DFT-r2SCAN gives C replacing O, plus added H, near the interface of an amorphous SiO<sub>2</sub> layer on amorphous InGaZnO<sub>4</sub> (2.2 Å into the amorphous InGaZnO4 from interface 2) (remark: one site in one model; a metastable level in HSE06; the glass itself may hold the carrier; the passivant doesn't stay bonded at the defect; includes a wider rearrangement of the stack; an unsure charge correction; the same calculation in HSE06 missed its lab check) a transition level above valence band of amorphous InGaZnO4 (+4/+3) of 0.67 eV.